compound, space group, system, method, remark, result
Ti3Co2Cu, P4/mmm, +0.75% shear strain between [001] and [100], rMS-RPBEl, -, DOS within ~0.2 eV of E_F 1.183 states/eV per atom
rhombohedral RuNa₂Br₆, R3̄, -, rev-vdW-DF2, -, formation energy per atom -1.06 eV/atom
monoclinic BiIn₂Sb, P2₁/m, +0.75% biaxial strain in the (100) plane, r2SCAN, doubtful: it relaxed to a cell whose proportions differ from the given one's by over 8%, mean atomic volume 30.9 Å³/atom
TiVCSi, P-3m1, -, HSE12s, -, DOS within ~0.2 eV of E_F 0.314 states/eV per atom